DFT results

Calculations on the Mn–vacancy complex (Mn_{Ga}–V_{N}) in hexagonal gallium(III) nitride (energetically preferred configuration in each charge state) with r2SCAN (remark: not checked against measurements) yield a P_min (q = 0), lowest principal value of the elastic dipole tensor Pij (P > 0 for expansion) of -2.4 eV, a median of the three elastic dipole tensor eigenvalues for the defect with charge 0 (positive when the crystal tends to expand) of -1.6 eV and a P1 in the 0 charge state (elastic dipole principal values ordered P1 ≥ P2 ≥ P3, positive for dilatation of the crystal) of -0.8 eV. With ωB97X-D3(BJ) (ωB97X-V for some structures), we obtain for the gas-phase ligand exchange Ru(acac)2(CO)2 + BH3 → RuH(acac)(CO)2 + BH2OC(CH3)(CHC(CH3)(O)) (acac: acetylacetonate) a S(TS) − ΣS(isolated starting reactants) at 298 K and 1 bar for step 1 of 2 on the singlet path of -154.9 J/(mol K) and a ZPE(TS) − ΣZPE(separated reactants) for step 1 of 2 on the singlet path of 10.8 kJ/mol. With LAK ΔSCF on r2SCAN geometries, we obtain for an O atom (neighbours Ga at 1.87 Å (which has 4 O), Zn at 1.96 Å (4 O), Zn at 2.02 Å (3 O), Zn at 2.26 Å (4 O); 2.62 Å from the defect) at an O vacancy (charge 0; the missing O was bonded to 1 Ga and 2 Zn; nearest metals Ga at 1.5 Å, Zn at 1.5 Å, Zn at 1.8 Å, Ga at 3.1 Å and Zn at 3.2 Å) in amorphous Ga-Zn oxide (Ga:Zn = 1:5) (remark: not checked against measurements; a learned potential made the glass) an oxygen 1s core-level binding energy minus its mean value in the film without defects of 0.13 eV. Calculations on Br_{i} migration in Al3Ru2 (space group I4/mmm) (along [001], the slowest diffusion direction) with r2SCAN+rVV10 + harmonic transition-state theory on rescaled r2SCAN geometries and vibrations (remark: not checked against measurements; the small cell strains the interstitial, raising its energy; the small cell strains the saddle, raising its energy; most of the impurity would be trapped at vacancies, so a measured diffusivity would be lower; reaching this path from the most stable site may cost more) yield a log₁₀ D (D in m²/s) at 100 °C of -48.9, a log₁₀ D (D in m²/s) at 400 °C of -29.6, a log₁₀ D (D in m²/s) at 800 °C of -20.7, an Arrhenius activation energy Ea of diffusion at 400 °C of 3.20 eV and a log10 D0 (D0 in m²/s, T = 400 °C) of -5.6. With PBEsol, we obtain for Ni_4 cluster on the clean RuO2(110) surface (lowest-lying isomer found, unreacted with the support) (remark: the same calculation in r2SCAN+rVV10 missed its lab check; includes a change of the slab's own moment; the program warned about an electronic state; the slab's magnetism may be an artefact) a −E_form per atom of the adsorbed cluster, relative to isolated adatoms (positive = stable) of 0.68 eV. With optB88-vdW//rev-vdW-DF2, we obtain for the reaction Pt(CH3)3(Cp)* → Pt(cyclo[CCHCHCHCH])(CH3)3* + H* on Si-terminated PtSi(011) (axes b < a < c) precovered with 17.7 Pt per nm² (periodic surface cell of 1.58 square nanometres) (remark: the same calculation in rev-vdW-DF2 missed its lab check on clean surfaces' barriers; the surface itself rearranges) a transition-state energy relative to the gas-phase reactant of -1.06 eV. Calculations on the band of the antisymmetric N-H stretch of NH2 bonded to Hf (2 modes per cell) at the reacting site after the step N-Hf(NH2)(NEtMe)2* + NH3 → N-Hf(NH2)2(NEtMe)* + HNEtMe (earlier: Hf(NEtMe)4 binds at N-H and loses NEtMe as HNEtMe, then NH3 replaces the grafted group's NEtMe with NH2, releasing HNEtMe) on β-Si3N4(0001) surface terminated with 6.0 NH2 and 6.0 NH per nm² (slab model with a cell area of 1.5 nm²) with r2SCAN+rVV10 (remark: the product may have lower forms) yield an average bond length for the stretching mode of 1.012 Å and a bond-projected interatomic force constant in Cartesian coordinates of 41.7 eV/Å². With r2SCAN+rVV10, we obtain for iodine adatom on a free-standing trigonal-prismatic (2H) MoSe2 monolayer (remark: such values missed their lab check) a (+/0) donor level above the valence band of -0.12 eV, a (+/0) donor level below the conduction band of 1.69 eV, an ε(+1/0) vs. vacuum of -5.70 eV, a (0/-) acceptor level above the valence band of 0.98 eV, a (0/-) acceptor level below the conduction band of 0.59 eV and an ε(0/-1) vs. vacuum of -4.60 eV. With r2SCAN+rVV10//rev-vdW-DF2, we obtain for NH3(ads) → NH2(ads) + H(ads) on MeCp-covered Ir(211) (1.6 MeCp/nm²) (periodic surface cell of 1.82 square nanometres) (remark: the same calculation in rev-vdW-DF2 missed its lab check on clean surfaces' barriers) an ETS − EIS, with the adsorbed reactant as initial state of 1.01 eV and a transition-state energy relative to the separately adsorbed products of 1.81 eV. Calculations on GaP (space group F-43m) doped with S to 1.5×10²¹ cm⁻³ (6.25% substitution of P) (periodic dopants in charge state q = 0, undoped lattice parameters from r2SCAN, w/o SOC) with LAK on r2SCAN geometries (remark: not checked against measurements) yield a free-electron density normalized to the dopant density (n/N_dop) of 1. With HSE06 on r2SCAN geometries, we obtain for an O atom (bonded to 2 In and 2 Zn at 1.91 to 2.19 Å) in amorphous In-Zn oxide (In:Zn = 1:2) (defect-free, quenched sample 3) (remark: such values missed their lab check; a learned potential made the glass) a ¹⁷O NMR quadrupolar coupling parameter C_Q of 2.59 MHz. Calculations on an N atom (in a molecule with no bond to the surface; bonded to C and Mo; one of 2 alike) of intact adsorbed Mo(NtBu)2(NMe2)2 on α-cristobalite SiO2(101) with 4.9 single silanols per nm² (coverage 0.61 per nm²) with PBEsol ΔSCF on r2SCAN+rVV10 geometries (remark: not checked against measurements) yield a core-level N 1s binding-energy shift (relative to N bonded to C and Mo in gaseous Mo(NtBu)2(NMe2)2) of 0.96 eV.